DFT results

When Co$_{3}$Ni (space group I4/mmm) is calculated with r²SCAN, the shear modulus of elasticity is 102 GPa, the tensile modulus is 265 GPa, the negative ratio of transverse to axial strain is 0.30, the density is 9.14 g/cm3, the bulk modulus B is 217 GPa and the elastic anisotropy index Aᵁ is 1.8.

When SbTe$_{3}$ (space group P4/mmm) is calculated with r²SCAN+rVV10, the shear modulus of elasticity is 10.7 GPa, the tensile modulus is 30.2 GPa, the negative ratio of transverse to axial strain is 0.41, the density is 6.69 g/cm3, the bulk modulus B is 57.8 GPa and the elastic anisotropy index Aᵁ is 20.